First-principles data

HSE06 hybrid DFT predicts that an Au_Hf center in monoclinic HfO2 [P21/c] (charge 0, spin 1/2, about C1 symmetry, nucleus: Hf with 7 O at 2.04 to 2.25 Å, 3.49 Å from the atom with the most spin) (remark: this charge is never the stable one) has a site spin magnetisation (Voronoi-cell integration) of -0.001 electrons and a d-orbital spin population in the atom's PAW sphere of -0.001 electrons.
r2SCAN on HSE06 geometries gives interstitial C next to interstitial N in 4H-SiC [P63mc] (4H polytype, charge 0, spin 1/2, about C1 symmetry, nucleus: Si with 4 C at 1.85 to 1.90 Å, 2.76 Å from the atom with the most spin) (remark: this charge is never the stable one) a site spin magnetisation (Voronoi-cell integration) of 0.041 electrons.